{"formula": "dissociation of adsorbed cyclo[CCH₂CH₂CH(O)CHCH₂CH₂CH] into cyclo[CCH(O)CH₂CH₂CCHCH₂CH₂]* and H* on Ru(0001)", "xc": "optB88-vdW//rev-vdW-DF2", "remark": "not checked against measurements", "reaction energy (each species adsorbed separately) [eV]": -0.20}
{"formula": "CHC(O)O* → CHCO* + O* on Cu(111)", "xc": "rev-vdW-DF2", "remark": "not checked against measurements", "reaction energy (each species adsorbed separately) [eV]": 0.02}
{"formula": "Ge(001)-(2×1) with no spectator adsorbates around the reaction site", "case": "reaction SiH2Cl* → SiH2* + Cl* (decomposition of an adsorbed fragment; the group's Cl moves to a surface Ge atom that is three or more bonds from its site, and its Si atom bonds to a surface Ge atom that is two bonds from its site) at the two atoms of one dimer (Ge-SiH2Cl and Sn-Cl), surface supercell of 2.56 nm²", "xc": "RPBE//r²SCAN+rVV10", "remark": "not checked against measurements", "reaction energy (to the product, at the best site found) [eV]": 0.17}
{"formula": "reaction Si2* → 2 Si* on Si-terminated CoSi2(111)", "xc": "optB88-vdW//rev-vdW-DF2", "remark": "not checked against measurements", "reaction energy (each species adsorbed separately) [eV]": -0.35}
{"formula": "AlHF₂* → AlHF* + F* on W(110)", "xc": "rev-vdW-DF2", "remark": "this method puts whole depositions too far uphill", "reaction energy (each species adsorbed separately) [eV]": 0.34}
{"formula": "fluorinated monoclinic ZrO2(-111), with 18.0 F per nm²", "case": "etch step *ZrF4 + *O + HF(g) + H2O(g) → *ZrF4-F + *O-H + H2O(g) (HF splitting its H-F bond over ZrF4 and O, with H2O as the proton's relay), at a site with one Zr that starts bonded to O at 1.97, O at 1.99, O at 2.24, F at 2.02, F at 2.07, F at 2.16 and F at 2.36 Å, 1.33 nm² cell", "xc": "rev-vdW-DF2//r²SCAN+rVV10", "remark": "not checked against measurements; an adsorbed atom ends beneath the surface; other bonds change too; the surface is metastable, as it has a lower form", "reaction energy (from the separated reactants to the separated products, at the best site found) [eV]": 0.15}
{"formula": "the reaction Al(N(CH3)2)2(CH3O)* → Al(N(CH3)2)2* + CH3O* on Al-terminated Al3Ta(110)", "xc": "optB88-vdW//rev-vdW-DF2", "remark": "this method puts whole depositions too far uphill", "reaction energy (each species adsorbed separately) [eV]": 0.60}
{"formula": "β-Si3N4(0001) with 6.0 NH2 and 6.0 NH per nm²", "case": "etch step (*N)2(*NH)Si(NH2) + HI(g) → (*N)2(*NH)SiI + NH3(g) (HI replacing NH2), 1.50 nm² cell", "xc": "r²SCAN+rVV10", "remark": "not checked against measurements", "reaction energy (from the separated reactants to the separated products) [eV]": -0.32, "reaction energy (from the separated reactants to the adsorbed products, before desorption) [eV]": -0.61, "desorption energy of the gaseous product [eV]": 0.29}